Q: What does r2SCAN give for CoAgAl2 (P4/mmm) (-2.4% biaxial strain in the (001) plane)?
A: The N(E) within ~0.2 eV of E$_F$ is 0.261 states/eV per atom, the Fermi-surface average of v$_F$ is 8.221 10⁵ m/s, the spin polarization around the Fermi energy is 28.22 % and the highest spin moment of any atom is 0.626 Bohr magnetons.

Q: What does r2SCAN give for rock-salt MnO (Fm-3m) (remark: not the ground state)?
A: The N(E) within ~0.2 eV of E$_F$ is 0.071 states/eV per atom, the spin polarization around the Fermi energy is 43.80 % and the highest spin moment of any atom is 4.447 Bohr magnetons.
Experiment gives MnO (Fm-3m) an ordered moment of 4.8 μB (for Mn).